Calculated properties

Compound; Space group; System; Functional; Remark; Result
HfZrO4; Pc; Cu on Hf's site, polar orthorhombic phase, Hf and Zr in alternate (001) planes, charge 0, spin 3/2, about C1 symmetry, nucleus: O with 1 Cu at 2.05 Å, 2 Zr at 2.13 to 2.33 Å and 1 Hf at 2.24 Å, 2.05 Å from the atom with the most spin; DD-PBE0 on HSE06 geometries; a lower, rearranged state exists; "isotropic ¹⁷O hyperfine coupling a -15.8 MHz; axial ¹⁷O hyperfine coupling b (A∥ = a + 2b) -8.29 MHz; quadrupole coupling eQVzz/h of ¹⁷O -3.21 MHz; net spin on the atom (in its Voronoi cell) 0.143 electrons"
amorphous In-Ga-Zn-O (In:Ga:Zn = 4:2:3); -; "O atom (bonded to 4 In; 3.67 Å from the defect) at an O vacancy (charge 0; the missing O was bonded to 2 In and 2 Zn; nearest metals In at 2.1 Å, Zn at 2.1 Å, Zn at 2.6 Å, In at 3.2 Å and In at 3.5 Å)"; HSE06 on r2SCAN geometries; "such values missed their lab check; a learned potential made the glass; it may ionize in a larger cell; includes a lasting rearrangement of the glass"; quadrupole coupling C_Q of ¹⁷O 3.41 MHz
gas-phase dissociation isoprene⁺ → CH3C(CH2)CCH2 + H⁺; -; parent molecule: 2-methyl-1,3-butadiene; ωB97M-V//ωB97X-D3(BJ); not checked against measurements; dissociation energy at 0 K 9.14 eV
gas-phase dissociation BMe2(O2CH) → BMe2 + O2CH; -; -; B2GP-PLYP-D3(BJ)//ωB97X-D3(BJ); not checked against measurements; bond dissociation energy at 0 K 5.74 eV
an isolated pair of neutral Be and F atoms; -; lowest electronic state found, relative to the separate atoms; scalar-relativistic MP2; not checked against measurements; "interaction energy (0.05 Å apart) 7544.3 eV; interaction energy (0.07 Å apart) 4847.7 eV; interaction energy (0.1 Å apart) 2928.8 eV; interaction energy (0.125 Å apart) 2077.3 eV; interaction energy (0.15 Å apart) 1532.7 eV; interaction energy (0.2 Å apart) 899.9 eV"
GaHf2Sb3; P-4m2, no. 115; r2SCAN structure; DFT-PBEsol; -; mean Fermi velocity 6.62 ×10⁵ m/s
In2O3 in the amorphous phase; -; O atom (bonded to 4 In at 2.15 to 2.32 Å), defect-free, quenched sample 1; LAK on r2SCAN geometries; "such values missed their lab check; a learned potential made the glass; the sign means little, as η is near 1"; quadrupole coupling C_Q of ¹⁷O 1.27 MHz
graphite (0001) substrate; -; one impact of a neutral 5 eV Ar atom, incident at 45° from the normal, on a line that passes 1.26 Å from C at the top and 0.43 Å from C at the top, slab at 0 K; r2SCAN molecular dynamics; "the total energy wasn't well conserved; one trajectory, not a mean"; greatest recoil energy of any of the slab's C atoms 0.43 eV
gas-phase reaction BCl2(OPh) → BCl2 + OPh; -; -; ωB97M-V//PBE0-D3(BJ); not checked against measurements; "bond dissociation enthalpy at 298 K 488.5 kJ/mol; Gibbs energy of reaction at 298 K and 1 bar 435 kJ/mol; Gibbs energy of reaction at 500 K and 1 bar 397 kJ/mol; Gibbs energy of reaction at 700 K and 1 bar 359 kJ/mol"
α-Al2O3; -; Li at an interstitial site; DFT-HSE06; -; distance from the Li atom to its nearest neighbour, O (charge +1) 1.92 Å
substitutional Mg at the Al site 4.2 Å below the Al/Ni-terminated NiAl(110) surface; -; -; r2SCAN+rVV10 on rescaled rev-vdW-DF2 geometries; the same calculation in rev-vdW-DF2 missed its lab check on pure metals; substitution energy (Mg taken from solid Mg, Al returned to solid Al) 1.05 eV
low-density amorphous structure of InGaZnO4 at 5.53 grams per cubic centimetre; -; "O atom (bonded to 1 In, 2 Ga and 1 Zn; 3.93 Å from the defect) at an O vacancy holding two H (charge +2; as one H on metal and a hydroxyl; the missing O was bonded to 2 In and 1 Zn; nearest metals In at 2.1 Å, In at 2.1 Å, Zn at 2.6 Å, Zn at 3.6 Å and Zn at 3.6 Å)"; HSE06 on r2SCAN geometries; "such values missed their lab check; a learned potential made the glass"; quadrupole coupling C_Q of ¹⁷O 4.08 MHz
Al; Fm-3m; vanadium (V, which isn't a vacancy) on Al's site next to a vacancy of Al, in the lowest form on its migration path; DFT-r2SCAN; the same calculation in PBEsol missed its lab check; relaxation volume -7.4 Å³
dissociative electron attachment to gas-phase CrCl4 yielding CrCl3⁻ + Cl; -; -; r2SCAN-D4//ωB97X-D3(BJ); not checked against measurements; thermochemical threshold energy at 0 K -0.31 eV
one Bi atom on defect-free freestanding single-layer 1T-HfSe2; -; -; HSE06+rVV10 on r2SCAN+rVV10 geometries; "not checked against measurements; may not be converged; assumes that the spin changes freely"; barrier to pass through the sheet from where it lands 3.07 eV
gas-phase reaction FeCpEt(CO)2 → FeCpEt(CO) + CO; -; -; a collision-limit estimate on r2SCAN-D4//PBE0-D3(BJ); "not checked against measurements; a ground state's spin is unsure"; "log10 of an upper bound on the high-pressure rate constant in s⁻¹ (200 °C) 0.1; log10 of an upper bound on the high-pressure rate constant in s⁻¹ (300 °C) 3.2; log10 of an upper bound on the high-pressure rate constant in s⁻¹ (400 °C) 5.3"
amorphous In-Ga-Zn oxide (In:Ga:Zn = 2:1:1); -; "O atom (bonded to 3 In and 1 Zn; 3.50 Å from the defect) (the lower in shift of 2 such) at an O vacancy (charge 0; the missing O was bonded to 2 In and 1 Ga; nearest metals Ga at 1.6 Å, In at 1.7 Å, In at 2.2 Å, Zn at 3.8 Å and In at 3.9 Å)"; DFT-r2SCAN; "not checked against measurements; a learned potential made the glass; with the core hole its sign may differ"; "initial-state O 1s binding-energy shift (relative to its element's mean in the defect-free film) 0.10 eV; initial-state O 1s binding-energy shift (relative to the same atom without the defect) -0.16 eV"
an adlayer of SiF on Rh(111); -; 1.01 nm² cell; optB88-vdW//rev-vdW-DF2; "the surface itself rearranges; at best metastable in rev-vdW-DF2"; mean formation energy per adsorbate (15.9 per nm², against HF(g), SiH4(g) and H2(g)) -1.71 eV
amorphous In-Ga-Zn oxide (In:Ga:Zn = 1:1:4); -; "Ga atom (bonded to 4 O; 2.56 Å from the defect) at an O vacancy holding one H (charge +1; as H on metal; the missing O was bonded to 1 In, 1 Ga and 1 Zn; nearest metals In at 1.8 Å, Zn at 2.5 Å, Ga at 2.6 Å, In at 3.2 Å and Zn at 3.4 Å)"; DFT-r2SCAN; "such values missed their lab check; a learned potential made the glass"; "quadrupole coupling C_Q of ⁷¹Ga -22.3 MHz; field-gradient asymmetry η 0.72"
Si–N bond cleavage in the silicon oxynitride cluster model Si(OSiH3)3-NHSiH3 by F⁻ in aqueous solution; -; 3 further explicit waters, etchant at 1 mol/L, associative path; ωB97M-V/SMD//B3LYP-D4; this method missed its lab check; "electronic energy of the reactant complex relative to the separated reactants -39.8 kJ/mol; electronic energy of the first transition state relative to the separated reactants (Si-O forms and H transfer) -7.5 kJ/mol; electronic energy of the first intermediate relative to the separated reactants (adduct) -20.9 kJ/mol; electronic energy of the second transition state relative to the separated reactants (2 H transfers) 3.1 kJ/mol; electronic energy of the second intermediate relative to the separated reactants (adduct) -58.5 kJ/mol; electronic energy of the third transition state relative to the separated reactants (Si-F forms) -21.8 kJ/mol"
hafnium incorporated at one lattice site of the aluminum plane that terminates the (001) surface of theta-phase CuAl2; -; -; rev-vdW-DF2; run without spin, though it may be magnetic; "height of Hf above the clean surface's top atoms 0.02 Å; displacement of Hf from the lattice site 0.61 Å; distance from Hf to the nearest Cu 2.72 Å; distance from Hf to the nearest Al 2.81 Å; Bader charge of Hf 0.85 e; largest displacement of a host atom 0.92 Å"
RuCl2Br → RuClBr + Cl (gas phase); -; -; ωB97M-V//ωB97X-D3(BJ); not checked against measurements; bond dissociation energy at 0 K 2.38 eV
Rh_4/TaC(100) (clean surface); -; unreacted with the surface; DFT-PBEsol; the same calculation in r2SCAN+rVV10 missed its lab check; energy of the heaped or upright form less the flat-lying form 0.88 eV
an isolated pair of neutral Cl and Zr atoms; -; lowest electronic state found, head-on collision, by centre-of-mass energy; scalar-relativistic LDA; not checked against measurements; "distance of closest approach (at 1000 eV) 0.539 Å; distance of closest approach (at 3000 eV) 0.3681 Å"
4H-SiC; -; vacancy-Al pair (V_C–Al_Si), 4H polytype, charge -2, spin 1/2, on the hexagonal site of Si and the quasi-cubic site of C, about Cs symmetry, nucleus: Al with 3 C at 2.05 to 2.11 Å and 1 Si at 2.64 Å, part of the defect, 2.74 Å from the atom with the most spin; DD-PBE0 on HSE06 geometries; -; "quadrupole coupling eQVzz/h of ²⁷Al 8.66 MHz; net spin on the atom (in its Voronoi cell) 0.096 electrons"
third transition state in the aqueous cleavage of the Si-H bond of Si-H on the dimer of a nine-atom cage cut from Si(100) and capped with H (a cluster model of silicon) by F⁻; -; "3 further explicit waters, etchant at 1 mol/L, associative path; at this point: Si-H breaks and H transfer"; ωB97M-V/SMD//B3LYP-D4; -; "Si-H Wiberg bond order (bond to the leaving group) 0.18; intrinsic atomic orbital charge on the central Si 0.58 e; intrinsic atomic orbital charge on the leaving H -0.31 e"
hydrogen-terminated silicon (100)-(2×1) with one hydrogen atom at each end of every dimer; -; "band of the antisymmetric C-H stretch of CH2 bonded to two C (mixed with the antisymmetric C-H stretch of CH2 bonded to C and Si; one mode per cell) at the reacting site after the step Si-H* + Si(nPr)(OMe)3 → Si-Si(nPr)(OMe)2* + MeOH, 1.2 nm² cell"; DFT-PBEsol; the product may have lower forms; mean length of the stretching bonds 1.107 Å
α-quartz SiO2; P3221; vacancy of O next to a vacancy of Si, charge +1, spin 1/2, about C1 symmetry, nucleus: Si with 4 O at 1.60 to 1.64 Å, 4.33 Å from the atom with the most spin; PBEsol on HSE06 geometries; this charge is never the stable one; net spin on the atom (in its Voronoi cell) 0.000 electrons
beta-MoSi2; -; S dopant on a Si site, in the growth that favours it most, with chemical potentials relative to the elements of -1.29 eV for S and -0.49 eV for Si; r2SCAN with HSE06 band edges; "an unsure finite-size correction; the defect may not keep this charge in a larger cell; not checked against measurements"; formation energy with Fermi level at valence band top (charge -4) 5.77 eV
the intermediate in the aqueous cleavage of the In-N bond of [In(OH)3-NH2]⁻ (a cluster model of InN in an alkali) by HF with H3O⁺; -; "3 further explicit waters, etchant at 1 mol/L, its parts already together, a path on which the metal first binds the new group; at this point: with the bond whole and a new group other than water on the metal"; ωB97M-V/SMD//B3LYP-D4; -; "In-N Wiberg bond order (bond to the leaving group) 0.33; intrinsic atomic orbital charge on the central In 1.58 e; intrinsic atomic orbital charge on the leaving N -0.81 e; In-F Wiberg bond order (new bond) 0.42"
substrate-free ZrO2 film with a thickness of 8 cation layers, cut parallel to the (010) plane of the polar Pca21 crystal; -; polar axis c, with 2 × (O replaced by 2 F) on each face per 27 Å² cell; one-shot HSE06 on r2SCAN+rVV10 orbitals and geometries; "not checked against measurements; the k-mesh can miss a band edge"; electron affinity (from the bulk band edge, mean of both faces) 3.02 eV
Cu2YSi2; I4/mmm, no. 139; r2SCAN structure; DFT-HSE06; -; "ballistic conductance per area (across the (001) plane) 0.460 ×10¹⁵ S/m²; ballistic conductance per area (across the (100) plane) 0.451 ×10¹⁵ S/m²; ballistic conductance per area (across the (110) plane) 0.425 ×10¹⁵ S/m²; ballistic conductance per area (across the (101) plane) 0.456 ×10¹⁵ S/m²; ballistic conductance per area (across the (111) plane) 0.432 ×10¹⁵ S/m²"